Q: What does HSE06 give for BaCa2Pb (space group Cmcm) (remark: without LO-TO splitting)?
A: The highest phonon wavenumber at q = 0 (without LO–TO splitting) is 172 cm⁻¹.

Task: estimate the PET-OMat-S (machine-learned potential) result for NbRu2Cu (space group P4/mmm) (remark: without LO-TO splitting).
Answer: highest phonon wavenumber at q = 0 (without LO–TO splitting) 216 cm⁻¹

Q: What does HSE06 give for NaCrTe2 (space group R-3m) (remark: without LO-TO splitting)?
A: The highest phonon wavenumber at q = 0 (without LO–TO splitting) is 252 cm⁻¹.

Task: estimate the PET-OMAD-S+D3(BJ) (machine-learned potential) result for Mg3Hg3Se4Te2 (space group P3m1) (remark: without LO-TO splitting).
Answer: highest phonon wavenumber at q = 0 (without LO–TO splitting) 312 cm⁻¹

Task: estimate the PET-OMAD-S (machine-learned potential) result for Zr5In2C3 (space group R-3m) (remark: without LO-TO splitting).
Answer: highest phonon wavenumber at q = 0 (without LO–TO splitting) 589 cm⁻¹

Task: estimate the PBEsol result for Ti2Co7 (space group Fmmm) (remark: without LO-TO splitting).
Answer: highest phonon wavenumber at q = 0 (without LO–TO splitting) 422 cm⁻¹

Q: What does MACE-MPA-0 (machine-learned potential) give for CeNiAlSn3 (space group Cmcm) (remark: without LO-TO splitting)?
A: The highest phonon wavenumber at q = 0 (without LO–TO splitting) is 281 cm⁻¹.

Q: What does HSE06 give for ScPdLiAl (space group I-4m2) (remark: without LO-TO splitting)?
A: The highest phonon wavenumber at q = 0 (without LO–TO splitting) is 402 cm⁻¹.

Task: estimate the PET-OMat-S (machine-learned potential) result for La6YSe8 (space group Fm-3m) (remark: without LO-TO splitting).
Answer: highest phonon wavenumber at q = 0 (without LO–TO splitting) 178 cm⁻¹

Task: estimate the r2SCAN result for Fe3TlCd2 (space group P4/mmm) (remark: without LO-TO splitting).
Answer: highest phonon wavenumber at q = 0 (without LO–TO splitting) 205 cm⁻¹

Task: estimate the PBEsol result for CdZn3S3Se (space group P3m1) (remark: without LO-TO splitting).
Answer: highest phonon wavenumber at q = 0 (without LO–TO splitting) 330 cm⁻¹

Q: What does PBEsol+D3 give for CuAsN2 (space group I-42d) (remark: without LO-TO splitting)?
A: The highest phonon wavenumber at q = 0 (without LO–TO splitting) is 679 cm⁻¹.